{"formula": "V_Si near the SiO2/Si0.75Ge0.25(001) interface (Si0.75Ge0.25 pseudomorphic to Si)", "case": "z = 4.8 Å into Si0.75Ge0.25, with z = 0 at interface 2, site surrounded by 1 Ge and 3 Si nearest neighbours", "xc": "TASK", "remark": "one site in one model; a nearby site is lower; a lower state of another sort isn't counted; the same calculation in HSE06 missed its lab check", "transition level above valence band of Si0.75Ge0.25 (0/-1) [eV]": 0.42}
{"formula": "V_Ge near the fully strained Si0.75Ge0.25/Si(001) heterointerface", "case": "interface 1, 0.7 Å into Si0.75Ge0.25, 4×Si coordination", "xc": "HISS", "remark": "one site in one model; the defect moves or rebonds away from this site; a nearby site is lower; a lower state of another sort isn't counted; the same calculation in HSE06 missed its lab check", "transition level above valence band of Si0.75Ge0.25 (0/-1) [eV]": 0.31}
{"formula": "Si vacancy with added H near the interface of HfO2/SiO2 on Si0.75Ge0.25(001) strained to Si", "case": "3.1 Å into the Si0.75Ge0.25 from interface 1, its upper (001) face against SiO2", "xc": "TASK", "remark": "one site in one model; one charge is only metastable; the same calculation in HSE06 missed its lab check", "transition level above valence band of Si0.75Ge0.25 (+1/0) [eV]": -0.16, "transition level above valence band of Si0.75Ge0.25 (-1/-2) [eV]": 1.24}